Computed values

* Cr18Si5O33(CH3)5(BO3) [#143], (0001) surface: r²SCAN+U+rVV10 surface energy per unit area 0.07 J/m²
* MgAs2O6 [#162], (0001) surface: r²SCAN+rVV10 surface energy per unit area 1.26 J/m²
* CrTa2O8 [#62], (1 0 0) surface, no spin: r2SCAN meta-GGA surface energy per unit area 0.44 J/m²
* LiAg3Ta4O12 [Pm], (120) surface: r2SCAN meta-GGA surface energy per unit area 1.04 J/m²
* ScTi3Ru6Si2 [#71], (0 1 1) surface: r2SCAN meta-GGA surface energy per unit area 2.72 J/m²
* LiAgCdAl2S5 [#21], (0 1 0) surface: r²SCAN+rVV10 surface energy per unit area 0.57 J/m²
* LiGdHg16Be2Se20 [#1], (1 1 0) surface: r²SCAN+rVV10 surface energy per unit area 0.37 J/m²
* NaBaHfTaO6 [#216], (1 0 0) surface: r2SCAN meta-GGA surface energy per unit area 1.20 J/m²